| Formula | Space group | Case | Functional | Remark | Formation energy [eV/atom] |
|---|---|---|---|---|---|
| tetragonal Fe1 Ru1 Ta4 V2 | P4/mmm | 2 + 2 superlattice | PBEsol | - | -0.21 |
| MgLa2CoCd | P4/mmm | - | HSE06 | doubtful: it includes the strain energy of another functional's geometry | -0.08 |
| rhombohedral As2 Po3 | R-3m | - | r2SCAN+D3(BJ) | - | 0.08 |
| AgRuRh2Co2 | Pm | 2 + 2 superlattice | LDA | doubtful: it includes the strain energy of another functional's geometry | 0.24 |
| Heusler TaNi2Al | - | - | RPA@PBEsol | doubtful: it includes the strain energy of another functional's geometry | -0.42 |
| cubic Ag1 Li2 Y1 | F-43m | - | LDA | doubtful: it includes the strain energy of another functional's geometry | -0.05 |
| trigonal Co1 Ni1 Si2 V2 | P-3m1 | 2 + 2 superlattice | LDA | doubtful: it includes the strain energy of another functional's geometry | -0.58 |
| Pt2AgIn | P4/mmm | - | RPA@r2SCAN | - | -0.30 |
| orthorhombic Ga1 N2 Sc1 | Pmc2_1 | - | r2SCAN | - | -1.25 |
| orthorhombic Cu2 Ge1 S1 Se2 | Cmc2_1 | - | r2SCAN | - | -0.32 |
| orthorhombic Al2 As1 P2 Sb1 Tl2 | Pmm2 | 1 + 1 superlattice | r2SCAN | - | -0.14 |
| rhombohedral Pt1 V4 | R-3m | - | MS2 | doubtful: it includes the strain energy of another functional's geometry | -0.31 |
| monoclinic Ba1 H2 In2 Sn2 Sr1 | Pc | 2 + 2 superlattice | PBEsol+D3(BJ) | doubtful: it includes the strain energy of another functional's geometry | -0.49 |
| monoclinic Mo1 Pd2 Pt2 | C2/m | - | r2SCAN | - | -0.21 |
| tetragonal Al2 Cu4 Mn1 Zn1 | P4/mmm | - | MS0 | doubtful: it includes the strain energy of another functional's geometry | -0.22 |
| tetragonal Se4 V1 Zn2 | I-4 | - | SCAN | doubtful: it includes the strain energy of another functional's geometry | -0.64 |
| orthorhombic As1 P1 Ta2 | Imm2 | 1 + 1 superlattice | PBEsol | - | -0.80 |
| HfTiCo2B6 | C2/m | 2 + 2 superlattice | r2SCAN | - | -0.70 |
| hexagonal C1 Hf1 Nb1 Se1 | P-6m2 | - | r2SCAN | - | -1.09 |
| monoclinic Bi1 K2 S2 Sb1 Te2 | Pm | 1 + 1 superlattice | LDA | doubtful: it includes the strain energy of another functional's geometry | -0.69 |
| CdZn2Sb2 | P-3m1 | - | r2SCAN-L | doubtful: it includes the strain energy of another functional's geometry | -0.03 |
| orthorhombic Ag1 Au1 Ba1 Cu1 Pt2 | Cccm | 1 + 1 superlattice | SOGGA11 | doubtful: it includes the strain energy of another functional's geometry | -0.31 |
| monoclinic Al1 Ga1 Mg1 Se4 | P2 | 2 + 2 superlattice | PET-OMAD-S (machine-learned potential) | - | -0.84 |
| orthorhombic Al1 Co2 Cu1 Ga1 Ti1 | Pmc2_1 | 2 + 2 superlattice | r2SCAN | - | -0.31 |